Simulation summary

According to r2SCAN+U, rubidium ferrite (Pbca, #61) has a m$_{e}$*[100] of 33 m0. According to r2SCAN meta-GGA, Cu2 S3 Te1 (Cc, #9) has an effective mass m$_{n}$* for electrons 7° away from the a axis of 0.63 m0, an electron effective mass along [010] of 0.65 m0 and an electron mass 7° off the ab-plane normal of 0.83 m0. At the r2SCAN meta-GGA level, 12H-Na$_{2}$Ba$_{6}$Ru$_{2}$V$_{2}$O$_{17}$ shows an effective mass of conduction electrons within the a–b plane of 4.0 m0. At the r2SCAN meta-GGA level, Rb$_{2}$CuCr$_{4}$O$_{14}$·2H$_{2}$O (P$\bar{1}$, #2) shows an effective electron mass at 9° to the c direction of 16 m0 and an effective mass m$_{n}$* for electrons 11° away from [110] of 20 m0. According to r2SCAN+rVV10, Br1 F2 K1 Tl2 (P2$_{1}$/m, #11) has an electron effective mass along [010] of 0.55 m0, an effective mass m$_{n}$* for electrons 10° away from the a axis of 0.77 m0 and an electron mass 10° off the ab-plane normal of 2.0 m0. According to r2SCAN meta-GGA, Ba7 F8 In2 Se6 (C2/m, #12) has an electron effective mass along [010] of 0.19 m0, an effective electron mass at 2° to the c direction of 0.67 m0 and an effective electron mass at 2° to the a* axis of 2.6 m0. According to r2SCAN meta-GGA, N2 O1 Ti2 (P1, #1) has an electron mass 21° off the ab-plane normal of 0.85 m0, an electron effective mass at 22° from the b axis of 1.0 m0 and an effective mass m$_{n}$* for electrons 24° away from the a axis of 1.0 m0. According to r2SCAN meta-GGA, SrC$_{2}$O$_{4}$·H$_{2}$O (P$\bar{1}$, #2) has an effective mass m$_{n}$* for electrons 17° away from [1$\bar{1}$1] of 2.4 m0, an effective mass m$_{n}$* for electrons 26° away from [1$\bar{1}$$\bar{1}$] of 4.3 m0 and an effective mass m$_{n}$* for electrons 18° away from [110] of 18 m0. According to r2SCAN+U+rVV10, Cl6 Mn1 Rb3 (P2$_{1}$/c, #14) has an effective mass of electrons along the ab-plane normal of 3.1 m0, an electron effective mass along [010] of 13 m0 and a m$_{e}$*[100] of 16 m0. At the r2SCAN+rVV10 level, C$_{11}$H$_{19}$NO$_{4}$ (P1, #1) shows an effective mass m$_{n}$* for electrons 16° away from the a axis of 2.3 m0 and an effective electron mass at 21° to the b* axis of 7.2 m0. At the r2SCAN+U level, B2 Ca1 Mo1 O6 (C2/c, #15) shows a m$_{e}$* along c of 4.2 m0 and an electron effective mass perpendicular to the bc plane of 43 m0. At the r2SCAN meta-GGA level, orthoenstatite-type magnesium metagermanate shows a m$_{e}$*[100] of 0.38 m0, an electron effective mass along [010] of 0.41 m0 and a m$_{e}$* along c of 0.43 m0. According to r2SCAN+rVV10, K2Er2PaS6 (C2/m) has an effective mass m$_{n}$* for electrons 9° away from [10$\bar{1}$] of 1.2 m0, an electron effective mass along [010] of 1.4 m0 and an effective mass m$_{n}$* for electrons 3° away from [101] of 1.5 m0. At the r2SCAN+rVV10 level, C12H7Br2N (P21) shows an effective electron mass at 2° to the a* axis of 3.9 m0, an electron effective mass along [010] of 14 m0 and an effective electron mass at 2° to the c direction of 34 m0. According to r2SCAN+rVV10, C$_{2}$H$_{8}$FN$_{4}$O$_{4}$P (Cc, #9) has a m$_{e}$*[100] of 2.0 m0 and an electron effective mass along [010] of 12 m0. At the r2SCAN+rVV10 level, K5 Pa1 S5 (C2/m, #12) shows an electron effective mass along [010] of 28 m0.